First-principles data

Task: estimate the r²SCAN+rVV10 result for amorphous 45B2O3-32Al2O3-23P2O5 (mol%) (remark: a learned potential made the glass).
Answer: phonon heat capacity Cv(100 K) in the harmonic approximation 0.287 J g⁻¹ K⁻¹, phonon heat capacity Cv(150 K) in the harmonic approximation 0.442 J g⁻¹ K⁻¹, phonon heat capacity Cv(200 K) in the harmonic approximation 0.578 J g⁻¹ K⁻¹, phonon heat capacity Cv(250 K) in the harmonic approximation 0.696 J g⁻¹ K⁻¹, phonon heat capacity Cv(300 K) in the harmonic approximation 0.796 J g⁻¹ K⁻¹ and phonon heat capacity Cv(400 K) in the harmonic approximation 0.953 J g⁻¹ K⁻¹